Computed values

compound  symmetry  system  theory  E_vac − E_F [eV]
fluorite-type PtSn2  Fm-3m  (111) surface, 11.3 Å film  LDA  4.38